Task: estimate the rev-vdW-DF2 result for LaNi$_{2}$Al$_{3}$ (No. 191).
Answer: D(E) averaged from about 0.4 eV below to about 0.4 eV above E$_{F}$ 0.643 states/eV per atom

Task: estimate the PBEsol result for a neutral Li interstitial in RaWF6 (R-3m) (24-atom cell) (remark: doubtful: it relaxed to a cell whose proportions differ from the given one's by over 8%).
Answer: D(E) averaged from about 0.4 eV below to about 0.4 eV above E$_{F}$ 1.001 states/eV per atom

Task: estimate the r²SCAN result for a neutral Te vacancy (VTe) (next to 3 Ga and 3 Ge) in InGeGaTe$_{3}$ (No. 156) (cell size N$_{atoms}$ = 24).
Answer: D(E) averaged from about 0.4 eV below to about 0.4 eV above E$_{F}$ 0.357 states/eV per atom

Task: estimate the r²SCAN result for Pt$_{4}$Pd$_{5}$Zn$_{4}$ (No. 87).
Answer: D(E) averaged from about 0.4 eV below to about 0.4 eV above E$_{F}$ 0.609 states/eV per atom

Task: estimate the v2-sregTM result for Cr substituting for In in Pd3In (Pm-3m) (1 in 8).
Answer: D(E) averaged from about 0.4 eV below to about 0.4 eV above E$_{F}$ 0.762 states/eV per atom, spin polarization ratio near the Fermi energy 10.12 % and largest local spin magnetic moment μ$_{spin}$ 2.861 Bohr magnetons

Task: estimate the PBEsol result for a neutral Y vacancy (VY) (9-fold site) in Y$_{5}$InAl$_{2}$ (No. 69) (cell size N$_{atoms}$ = 32).
Answer: D(E) averaged from about 0.4 eV below to about 0.4 eV above E$_{F}$ 1.103 states/eV per atom

Q: What does r²SCAN-L give for P substituting for S (site 2 of 3) in TaSnS3Se (P3m1) (1 in 12)?
A: The D(E) averaged from about 0.4 eV below to about 0.4 eV above E$_{F}$ is 0.390 states/eV per atom.

Task: estimate the r²SCAN result for a neutral Hf vacancy (VHf) (next to 8 Cu) in Hf$_{3}$RuCu$_{2}$ (No. 123) (cell size N$_{atoms}$ = 24).
Answer: D(E) averaged from about 0.4 eV below to about 0.4 eV above E$_{F}$ 0.702 states/eV per atom

Q: What does r²SCAN give for Al substituting for Zn in MnZnGa2 (P4/mmm) (1 in 8)?
A: The D(E) averaged from about 0.4 eV below to about 0.4 eV above E$_{F}$ is 0.242 states/eV per atom, the net spin magnetization integrated over the cell is 0.000 Bohr magnetons and the largest local spin magnetic moment μ$_{spin}$ is 3.699 Bohr magnetons.

Q: What does PBEsol give for Pt at the Si position (PtSi) in tantalum disilicide (TaSi$_{2}$) (No. 153) (1/18 substitution)?
A: The D(E) averaged from about 0.4 eV below to about 0.4 eV above E$_{F}$ is 0.316 states/eV per atom.

Q: What does BLYP give for K$_{2}$MgCoH$_{6}$ (No. 147)?
A: The D(E) averaged from about 0.4 eV below to about 0.4 eV above E$_{F}$ is 0.290 states/eV per atom.

Q: What does LDA give for Ti$_{3}$Ga$_{2}$N (No. 213)?
A: The D(E) averaged from about 0.4 eV below to about 0.4 eV above E$_{F}$ is 0.718 states/eV per atom.

Task: estimate the PBEsol result for Hg substituting for Al in Ca2Ni3AlSi4 (P-4m2) (1 in 4).
Answer: D(E) averaged from about 0.4 eV below to about 0.4 eV above E$_{F}$ 0.406 states/eV per atom

Task: estimate the LDA result for the neutral Ca self-interstitial (Ca$_{i}$) in Ca$_{2}$Ag$_{4}$Al$_{5}$ (No. 69) (cell size N$_{atoms}$ = 33).
Answer: D(E) averaged from about 0.4 eV below to about 0.4 eV above E$_{F}$ 0.352 states/eV per atom

Q: What does r²SCAN-L give for Hg at the Al position (HgAl) in NbWAlC (No. 164) (1/8 substitution)?
A: The D(E) averaged from about 0.4 eV below to about 0.4 eV above E$_{F}$ is 0.426 states/eV per atom.

Q: What does r²SCAN give for Ba$_{5}$Pt$_{2}$In (No. 69)?
A: The D(E) averaged from about 0.4 eV below to about 0.4 eV above E$_{F}$ is 0.713 states/eV per atom.